{"formula": "tetragonal RuPdPt14", "sg": "P4/mmm, No. 123", "case": "Mössbauer hyperfine parameters of 99Ru", "xc": "r2SCAN", "Ru Mössbauer isomer shift with respect to ruthenium metal [mm/s]": -0.37, "eQV_zz(Ru) [mm/s]": 0.06, "electric field gradient V_zz at Ru [×10²¹ V/m²]": 0.79, "EFG asymmetry parameter η at the Ru site": 0.00}
{"formula": "tetragonal Ti4RuZn3", "sg": "P4/mmm, No. 123", "case": "Mössbauer hyperfine parameters of 99Ru", "xc": "r2SCAN", "Ru Mössbauer isomer shift with respect to ruthenium metal [mm/s]": 0.09, "eQV_zz(Ru) [mm/s]": -0.07, "electric field gradient V_zz at Ru [×10²¹ V/m²]": -0.95, "EFG asymmetry parameter η at the Ru site": 0.00}